According to r2SCAN+D3(BJ), a zirconium substitutional on tantalum (site 1 of 2) in Ta3V2CN4 [P-6m2, hexagonal] (substituted fraction x = 1/12) has a substitutional energy of 0.3 eV.
At the HSEsol level, a sheet of AuCoF6 shows an E_vac − E_CBM of 7.0 eV.
According to DFT (PBEsol), a vanadium substitutional on titanium in Ti4As3 [I-43d, cubic] (substituted fraction x = 1/16) has a D(E) averaged from about 0.4 eV below to about 0.4 eV above E_F of 0.799 states/eV per atom.
According to r2SCAN+D3(BJ), SbSeS [Cm] has an average volume per atom of 26 Å³/atom.
According to DFT-LDA, the (110) surface of ScV2 [I4/mmm, tetragonal] (slab thickness = 4.5 Å) has a calculated band gap of 0.0 eV.
According to WC, Sr2IrPtSn4 [Amm2, orthorhombic] has a D(E) averaged from about 0.4 eV below to about 0.4 eV above E_F of 0.407 states/eV per atom.
At the r2SCAN meta-GGA level, a tantalum substitutional on magnesium in calcium titanate-type MgAl2O4 (substituted fraction x = 1/10) shows a net μ_spin per cell of 1 Bohr magnetons and a highest spin magnetic moment among all atomic sites of 0.542 Bohr magnetons.
At the r2SCAN meta-GGA level, VIr7 [Fm-3m] shows a lattice constant a of 7.654 angstrom.